Calculated properties

## rhombohedral Gd2PtAl6Ge4 in R-3m, H interstitial (H(i))
r²SCAN results
binding energy (BE) of one additional H atom: -0.53 eV
excess volume of the cell with one added H atom over the pristine cell: 4.0 Å^3
H-induced change in net cell magnetic moment (one atom added): -0.39 Bohr magnetons

## Gd5Ni3 in I4/mcm, interstitial H
r²SCAN results
binding energy (BE) of one additional H atom: 0.84 eV
excess volume of the cell with one added H atom over the pristine cell: 1.9 Å^3
H-induced change in net cell magnetic moment (one atom added): -0.63 Bohr magnetons

## NbRhSn half-Heusler, H interstitial (H(i))
r²SCAN results
binding energy (BE) of one additional H atom: -1.24 eV
excess volume of the cell with one added H atom over the pristine cell: 3.1 Å^3
H-induced change in net cell magnetic moment (one atom added): 0.00 Bohr magnetons

## hexagonal PaIr3B2 in P6/mmm, H interstitial (H(i))
LDA results
binding energy (BE) of one additional H atom: -0.41 eV
excess volume of the cell with one added H atom over the pristine cell: 2.7 Å^3
H-induced change in net cell magnetic moment (one atom added): 0.00 Bohr magnetons

## cubic Ir2BeSi in Fm-3m, H interstitial (H(i))
r²SCAN results
binding energy (BE) of one additional H atom: -2.03 eV
excess volume of the cell with one added H atom over the pristine cell: 5.0 Å^3
H-induced change in net cell magnetic moment (one atom added): 0.00 Bohr magnetons

## LaLuCu4 in P6/mmm, interstitial H
r²SCAN results
binding energy (BE) of one additional H atom: 0.44 eV
excess volume of the cell with one added H atom over the pristine cell: 3.1 Å^3
H-induced change in net cell magnetic moment (one atom added): 0.00 Bohr magnetons

## β-MgPd3 in Pm-3m, H interstitial (H(i))
BEEF-vdW results
binding energy (BE) of one additional H atom: 0.18 eV
excess volume of the cell with one added H atom over the pristine cell: 2.4 Å^3
H-induced change in net cell magnetic moment (one atom added): 0.00 Bohr magnetons

## orthorhombic LaPdCu4 in Cmmm, H interstitial (H(i))
r²SCAN results
binding energy (BE) of one additional H atom: 0.06 eV
excess volume of the cell with one added H atom over the pristine cell: 1.7 Å^3
H-induced change in net cell magnetic moment (one atom added): 0.00 Bohr magnetons

## tetragonal LaIrSi3 in I4mm, H interstitial (H(i))
r²SCAN results
binding energy (BE) of one additional H atom: -0.48 eV
excess volume of the cell with one added H atom over the pristine cell: 4.2 Å^3
H-induced change in net cell magnetic moment (one atom added): 0.00 Bohr magnetons

## S-phase MgCuAl2, H interstitial (H(i))
r²SCAN results
binding energy (BE) of one additional H atom: -0.39 eV
excess volume of the cell with one added H atom over the pristine cell: 3.7 Å^3
H-induced change in net cell magnetic moment (one atom added): 0.00 Bohr magnetons

## orthorhombic LuOsB4 in Cmmm, H interstitial (H(i))
r²SCAN results
binding energy (BE) of one additional H atom: -1.31 eV
excess volume of the cell with one added H atom over the pristine cell: 2.7 Å^3
H-induced change in net cell magnetic moment (one atom added): 0.00 Bohr magnetons

## tetragonal Tb5Ni2In in I4/mcm, H interstitial (H(i))
BEEF-vdW results
remark: 4f moments left out
binding energy (BE) of one additional H atom: 0.97 eV
excess volume of the cell with one added H atom over the pristine cell: 1.1 Å^3
H-induced change in net cell magnetic moment (one atom added): 0.00 Bohr magnetons